Computed values

| Crystal | Symmetry | System | Method | Result | experiment |
|---|---|---|---|---|---|
| LiO₂I | #15 | - | HSEsol | absorption edge at α = 10 μm⁻¹ 2.631 eV; spectral reflectance at 589 nm 25.96 %; optical constant n at 589 nm 3.074; optical constant k at λ = 589 nm 0.091; optical constant n at 193 nm 1.712; optical constant k at λ = 193 nm 1.428 | - |
| BiCd₂SbO₆ | #148 | - | MS2 | absorption edge at α = 10 μm⁻¹ 2.841 eV; spectral reflectance at 589 nm 19.00 %; optical constant n at 589 nm 2.546; optical constant k at λ = 589 nm 0.000; optical constant n at 193 nm 1.955; optical constant k at λ = 193 nm 1.249 | - |
| ordered MgTiIrIn₀.₅Al₀.₅ | #115 | (001)-plane biaxial strain: +0.5% | MVS | absorption edge at α = 10 μm⁻¹ 1.618 eV; spectral reflectance at 589 nm 57.76 %; optical constant n at 589 nm 5.841; optical constant k at λ = 589 nm 2.917; optical constant n at 193 nm 1.506; optical constant k at λ = 193 nm 2.278 | - |
| Sr2AgO2Cl | R-3m | - | HSE06 | absorption edge at α = 10 μm⁻¹ 4.491 eV; spectral reflectance at 589 nm 9.563 %; optical constant n at 589 nm 1.895; optical constant k at λ = 589 nm 0.000; optical constant n at 193 nm 1.444; optical constant k at λ = 193 nm 0.987 | - |
| CdPbSe₂ | #26 | - | HSE06 | absorption edge at α = 10 μm⁻¹ 2.966 eV; spectral reflectance at 589 nm 22.44 %; optical constant n at 589 nm 2.800; optical constant k at λ = 589 nm 0.000; optical constant n at 193 nm 1.647; optical constant k at λ = 193 nm 1.674 | - |
| SbAlO₃ | #160 | - | PBEsol | absorption edge at α = 10 μm⁻¹ 3.266 eV; spectral reflectance at 589 nm 18.92 %; optical constant n at 589 nm 2.539; optical constant k at λ = 589 nm 0.000; optical constant n at 193 nm 2.230; optical constant k at λ = 193 nm 1.771 | - |
| Al₂LuLaO₆ | #164 | - | DD-r2SCANH | absorption edge at α = 10 μm⁻¹ 7.221 eV; spectral reflectance at 589 nm 9.189 %; optical constant n at 589 nm 1.870; optical constant k at λ = 589 nm 0.000; optical constant n at 193 nm 2.181; optical constant k at λ = 193 nm 0.002 | - |
| Ra₂SH₂ | #139 | - | LAK | absorption edge at α = 10 μm⁻¹ 3.854 eV; spectral reflectance at 589 nm 13.82 %; optical constant n at 589 nm 2.184; optical constant k at λ = 589 nm 0.000; optical constant n at 193 nm 1.949; optical constant k at λ = 193 nm 1.402 | - |
| α-silver aluminate | - | - | SCAN | absorption edge at α = 10 μm⁻¹ 3.278 eV; spectral reflectance at 589 nm 18.27 %; optical constant n at 589 nm 2.493; optical constant k at λ = 589 nm 0.000; optical constant n at 193 nm 0.899; optical constant k at λ = 193 nm 1.122 | - |
| SnO2 | Ama2 | - | r²SCAN | absorption edge at α = 10 μm⁻¹ 3.495 eV; spectral reflectance at 589 nm 7.459 %; optical constant n at 589 nm 1.752; optical constant k at λ = 589 nm 0.000; optical constant n at 193 nm 1.539 | SnO2 (P42/mnm): refractive index 1.997 (at 589 nm) |
| c-boron nitride | - | applied [110]–[001] shear of +3.6% | PBEsol | absorption edge at α = 10 μm⁻¹ 8.602 eV; spectral reflectance at 589 nm 14.01 %; optical constant n at 589 nm 2.197; optical constant k at λ = 589 nm 0.000; optical constant n at 193 nm 2.495; optical constant k at λ = 193 nm 0.000 | unstrained BN (zinc blende, F-43m): refractive index 2.1 (300 K, infrared) |
| orthorhombic silicon disulfide | - | (010)-plane biaxial strain: -1.5% | r2SCAN+D3(BJ) | absorption edge at α = 10 μm⁻¹ 4.424 eV; spectral reflectance at 589 nm 14.50 %; optical constant n at 589 nm 2.230; optical constant k at λ = 589 nm 0.000; optical constant n at 193 nm 2.751; optical constant k at λ = 193 nm 1.321 | - |
| ordered CdS₀.₈Se₀.₂ | #87 | +2% uniaxial strain parallel to [001] | HSE06 | absorption edge at α = 10 μm⁻¹ 3.144 eV; spectral reflectance at 589 nm 24.91 %; optical constant n at 589 nm 2.993; optical constant k at λ = 589 nm 0.005; optical constant n at 193 nm 1.658; optical constant k at λ = 193 nm 1.992 | - |
| B4BiAsSb2 | Amm2 | -0.8% biaxial strain in the (001) plane | LDA | absorption edge at α = 10 μm⁻¹ 2.571 eV; spectral reflectance at 589 nm 36.55 %; optical constant n at 589 nm 4.056; optical constant k at λ = 589 nm 0.087; optical constant n at 193 nm 1.490; optical constant k at λ = 193 nm 3.241 | - |
| As₂TeO₆ | #41 | - | PBEsol | absorption edge at α = 10 μm⁻¹ 2.814 eV; spectral reflectance at 589 nm 17.86 %; optical constant n at 589 nm 2.453; optical constant k at λ = 589 nm 0.149; optical constant n at 193 nm 2.216; optical constant k at λ = 193 nm 1.131 | - |
| ordered In₀.₂Al₀.₈As₀.₈Sb₀.₂ | #119 | at 4 GPa | r²SCAN | absorption edge at α = 10 μm⁻¹ 2.797 eV; spectral reflectance at 589 nm 30.25 %; optical constant n at 589 nm 3.443; optical constant k at λ = 589 nm 0.058; optical constant n at 193 nm 1.382; optical constant k at λ = 193 nm 2.782 | - |
| ScGeIO₆ | #149 | cell parameters taken from ScPbIO₆ | MS-B86bl | absorption edge at α = 10 μm⁻¹ 2.880 eV; spectral reflectance at 589 nm 18.47 %; optical constant n at 589 nm 2.506; optical constant k at λ = 589 nm 0.051; optical constant n at 193 nm 1.675; optical constant k at λ = 193 nm 1.200 | - |
| Ba₃V₂O₈ (barium orthovanadate) | #166 | - | r²SCAN | absorption edge at α = 10 μm⁻¹ 4.347 eV; spectral reflectance at 589 nm 12.91 %; optical constant n at 589 nm 2.122; optical constant k at λ = 589 nm 0.000; optical constant n at 193 nm 2.140; optical constant k at λ = 193 nm 0.935 | - |
| chalcopyrite ZnSnP2 | I-42d | -2% biaxial strain in the (001) plane | r²SCAN | absorption edge at α = 10 μm⁻¹ 2.165 eV; spectral reflectance at 589 nm 36.70 %; optical constant n at 589 nm 4.040; optical constant k at λ = 589 nm 0.354; optical constant n at 193 nm 1.404; optical constant k at λ = 193 nm 2.572 | - |
| orthorhombic germanium monosulfide | #62 | applied [010]–[001] shear of +1.8% | rev-vdW-DF2 | absorption edge at α = 10 μm⁻¹ 1.807 eV; spectral reflectance at 589 nm 45.08 %; optical constant n at 589 nm 4.839; optical constant n at 193 nm 1.143; optical constant k at λ = 193 nm 2.564 | unstrained GeS (Pnma): refractive index 3.5 (single crystal, 298 K, zero-frequency limit, electronic part only) |
| CdNb₂O₆ (cadmium metaniobate) | #12 | under biaxial strain of -3.6% in the (001) plane, other dimensions fixed | HSE06 | absorption edge at α = 10 μm⁻¹ 5.479 eV; spectral reflectance at 589 nm 13.19 %; optical constant n at 589 nm 2.140; optical constant k at λ = 589 nm 0.000; optical constant n at 193 nm 3.002; optical constant k at λ = 193 nm 1.010 | - |
| Sn3P4 | P-43m | +1.6% biaxial strain in the (111) plane | LDA | absorption edge at α = 10 μm⁻¹ 1.415 eV; spectral reflectance at 589 nm 48.47 %; optical constant n at 589 nm 4.714; optical constant k at λ = 589 nm 1.985; optical constant n at 193 nm 0.930; optical constant k at λ = 193 nm 2.442 | - |
| CdNa₂GeS₄ | #31 | - | HSE06 | absorption edge at α = 10 μm⁻¹ 4.296 eV; spectral reflectance at 589 nm 12.78 %; optical constant n at 589 nm 2.113; optical constant n at 193 nm 2.478; optical constant k at λ = 193 nm 0.915 | - |
| CdAs₂ (cadmium diarsenide) | #98 | (110)-plane biaxial strain: +1% | mBEEF | absorption edge at α = 10 μm⁻¹ 1.804 eV; spectral reflectance at 589 nm 42.43 %; optical constant n at 589 nm 4.532; optical constant k at λ = 589 nm 0.942; optical constant n at 193 nm 1.278; optical constant k at λ = 193 nm 2.199 | - |
| Bi₂CuAgO₂S₂ | #115 | - | N12-SX | absorption edge at α = 10 μm⁻¹ 2.589 eV; spectral reflectance at 589 nm 29.22 %; optical constant n at 589 nm 3.348; optical constant k at λ = 589 nm 0.133; optical constant n at 193 nm 2.491; optical constant k at λ = 193 nm 1.996 | - |
| Föppl-structure lithium peroxide | - | -1.5% uniaxial strain parallel to [1-100] | PBEsol | absorption edge at α = 10 μm⁻¹ 4.157 eV; spectral reflectance at 589 nm 11.00 %; optical constant n at 589 nm 1.991; optical constant k at λ = 589 nm 0.038; optical constant n at 193 nm 1.827; optical constant k at λ = 193 nm 0.016 | - |
| AgCNTe | #58 | - | HSE06 | absorption edge at α = 10 μm⁻¹ 3.244 eV; spectral reflectance at 589 nm 11.89 %; optical constant n at 589 nm 2.052; optical constant k at λ = 589 nm 0.000; optical constant n at 193 nm 1.651; optical constant k at λ = 193 nm 1.192 | - |
| HgZn₅Te₆ | #1 | - | AK13 | absorption edge at α = 10 μm⁻¹ 1.901 eV; spectral reflectance at 589 nm 39.65 %; optical constant n at 589 nm 4.172; optical constant k at λ = 589 nm 0.949; optical constant n at 193 nm 1.436; optical constant k at λ = 193 nm 2.173 | - |
| N (nitrogen) | #71 | at 3 GPa | r2SCANh | absorption edge at α = 10 μm⁻¹ 9.036 eV; spectral reflectance at 589 nm 3.979 %; optical constant n at 589 nm 1.498; optical constant k at λ = 589 nm 0.000; optical constant n at 193 nm 1.624; optical constant k at λ = 193 nm 0.000 | N2 (solid) at ambient pressure: refractive index 1.22 (4 K) |
| AuS2TaO7 | Cmcm | - | DD-r2SCANH | absorption edge at α = 10 μm⁻¹ 5.379 eV; spectral reflectance at 589 nm 10.52 %; optical constant n at 589 nm 1.960; optical constant k at λ = 589 nm 0.000; optical constant n at 193 nm 2.421; optical constant k at λ = 193 nm 0.500 | - |
| PSeCl | P21/m | on the lattice of AsSeCl | r2SCAN+D3(BJ) | absorption edge at α = 10 μm⁻¹ 2.199 eV; spectral reflectance at 589 nm 33.93 %; optical constant n at 589 nm 3.753; optical constant k at λ = 589 nm 0.359; optical constant n at 193 nm 1.419; optical constant k at λ = 193 nm 1.727 | - |
| NaKPo | #129 | - | Hartree-Fock | absorption edge at α = 10 μm⁻¹ 7.170 eV; spectral reflectance at 589 nm 7.047 %; optical constant n at 589 nm 1.723; optical constant k at λ = 589 nm 0.000; optical constant n at 193 nm 2.055; optical constant k at λ = 193 nm 0.000 | - |